| formula | symmetry | system | method | ΔE$_f$ [eV/atom] | expt. |
|---|---|---|---|---|---|
| C$_3$NTa$_4$ | No. 221 | - | r²SCAN | -0.77 | - |
| K3CoF6 | P-1 | - | r²SCAN+U | -2.75 | - |
| Al$_{11}$Tc$_4$ | No. 2 | - | r²SCAN | -0.43 | - |
| CuRhSe$_3$Te | No. 6 | - | r²SCAN | -0.29 | - |
| RbSe$_2$Ti | No. 15 | - | r²SCAN | -1.44 | - |
| K5AuBi2 | I4/mcm | - | r²SCAN+rVV10 | -0.39 | - |
| O$_6$PuRuSr$_2$ | No. 87 | - | r²SCAN | -2.68 | - |
| FeTiO3 | C2/c | - | r²SCAN+U | -2.54 | FeTiO3 (ilmenite, R-3): formation enthalpy = -297.9 kcal/mol (298 K) |
| BaBi2Sb | P4/mmm | - | optB86b-vdW | -0.53 | - |
| Cr$_2$O$_8$RbSc | No. 12 | - | r²SCAN | -2.37 | - |
| Ge$_3$Mn$_7$ | No. 139 | - | r²SCAN | -0.16 | - |
| PY | No. 216 | - | HSE06 | -1.27 | PY (NaCl type, Fm-3m): formation enthalpy = -73.7 kcal/mol |
| Cs2LuBr5 | Pnma | - | HSEsol | -2.06 | - |
| Cl$_6$Ni$_2$Pd | No. 164 | - | HSE06 | -1.02 | - |
| GaSe | No. 12 | - | HSE06+D3 | -0.66 | GaSe (phase not stated): formation enthalpy = -38 kcal/mol (298 K) |
| Ba2ZnP2 | Ibam | - | LAK | -1.07 | - |
| AsCs$_2$Cu | No. 63 | - | r²SCAN | -0.43 | - |
| Ag$_2$HgS$_2$ | No. 12 | - | r²SCAN+D4 | -0.16 | - |
| Cl$_2$CrCs$_4$P$_2$ | No. 12 | - | r²SCAN+rVV10 | -1.27 | - |
| ordered KTe$_{0.5}$Se$_{1.5}$ | No. 9 | - | r²SCAN+rVV10 | -0.83 | - |
| BrHYb | No. 129 | - | r²SCAN | -1.48 | - |
| ReRu$_3$Ta$_4$ | No. 166 | - | PBE | -0.33 | - |
| Ba$_3$O$_5$Sn | No. 140 | - | HSEsol | -2.42 | - |
| CrO$_3$ | No. 40 | spin-paired calculation | r²SCAN | -1.64 | CrO3 (orthorhombic, Ama2): formation enthalpy = -589.5 kJ/mol (298 K) |